r2SCAN+U predicts that triclinic Fe₂Ti₃SbP₆O₂₄ (#1) has a mean Bader charge on iron atoms of 1.58 e, a mean Bader charge on titanium atoms of 2.38 e, a mean Bader charge on antimony atoms of 2.15 e, a mean Bader charge on phosphorus atoms of 3.90 e and a mean Bader charge on oxygen atoms of -1.49 e.